Computed values

DFT (PBEsol) predicts that a neutral Al-on-Rh antisite (site 1 of 2) in Rh3CuAl4 in Pmmm (32-atom cell) has a density of states within about 0.4 eV of the Fermi level of 0.355 states/eV per atom. DFT (PBEsol) predicts that Fe substituting for Mo (Fe$_{\mathrm{Mo}}$) (next to 6 Mo, 4 Nb and 4 Ti) in monoclinic Mo$_{3}$NbTi$_{2}$ in No. 5 (1 out of 12) has a density of states within about 0.4 eV of the Fermi level of 0.941 states/eV per atom. DFT (PBEsol) predicts that tetragonal Al$_{4}$ZnPd$_{3}$Sr$_{2}$ in No. 115 has a density of states within about 0.4 eV of the Fermi level of 0.551 states/eV per atom. r2SCAN meta-GGA predicts that trigonal Pt$_{2}$S$_{2}$SeTe in No. 156 has a density of states within about 0.4 eV of the Fermi level of 0.210 states/eV per atom. DFT (PBEsol) gives Ag substituting for Au (Ag$_{\mathrm{Au}}$) in tetragonal AuNb$_{3}$ in No. 123 (1 out of 8) a density of states within about 0.4 eV of the Fermi level of 0.893 states/eV per atom. SOGGA11 predicts that Pb substituting for Sn (Pb$_{\mathrm{Sn}}$) in tetragonal SnZnTi$_{2}$ in No. 123 (1 out of 8) has a density of states within about 0.4 eV of the Fermi level of 0.875 states/eV per atom. AM05 predicts that Ni substituting for Pt (11-fold site) in Pt2Si in P31m (1 in 18) has a density of states within about 0.4 eV of the Fermi level of 0.215 states/eV per atom. HSE06 hybrid DFT gives neutral antisite Cr on the Ti sublattice (Cr$_{\mathrm{Ti}}$) in rhombohedral Cr$_{2}$Ti$_{2}$CN$_{3}$ in No. 166 (32 atoms/cell) a density of states within about 0.4 eV of the Fermi level of 0.260 states/eV per atom, a spin polarisation near the Fermi level of 23.97 %, a net spin moment of the cell of 22.96 μB and a largest spin moment on one atom of 2.585 μB. r2SCAN meta-GGA gives orthorhombic AlCr$_{2}$VB$_{4}$ in No. 47 a density of states within about 0.4 eV of the Fermi level of 0.362 states/eV per atom. HISS predicts that Ag substituting for Au (Ag$_{\mathrm{Au}}$) in hexagonal CuAuBa in No. 187 (1 out of 8) (remark: doubtful) has a density of states within about 0.4 eV of the Fermi level of 0.330 states/eV per atom. r2SCAN+rVV10 gives Ag substituting for Ir (Ag$_{\mathrm{Ir}}$) in tetragonal IrFe$_{7}$ in No. 123 (1 out of 4) a density of states within about 0.4 eV of the Fermi level of 0.629 states/eV per atom, a spin polarisation near the Fermi level of -47.81 %, a net spin moment of the cell of 78.58 μB and a largest spin moment on one atom of 2.926 μB. HSE06 hybrid DFT gives Sb substituting for Si (Sb$_{\mathrm{Si}}$) (next to 3 Co and 1 Ni) in rhombohedral NiCoHf$_{2}$Si$_{2}$ in No. 160 (1 out of 8) a density of states within about 0.4 eV of the Fermi level of 0.211 states/eV per atom, a spin polarisation near the Fermi level of -23.60 %, a net spin moment of the cell of 2.972 μB and a largest spin moment on one atom of 1.109 μB.